First-principles data

| Compound | Space group | System | Functional | Result |
|---|---|---|---|---|
| TiSiO4 | Cmmm | -1% uniaxial strain along [001] | GGA-PBE | maximum first-shell Si–neighbour separation r_max 1.835 Å; mean strain normal to the load axis 0.315 % |
| Ta5HfC3Si3 | #8 | biaxially strained by -3% in the (001) plane | GGA-PBEsol | maximum first-shell Si–neighbour separation r_max 3.087 Å; εzz (z normal to the (001) plane) 3.077 % |